According to DFT-PBE, orthorhombic C2CrSc (Cmcm, orthorhombic) has a formation energy of -0.35 eV/atom.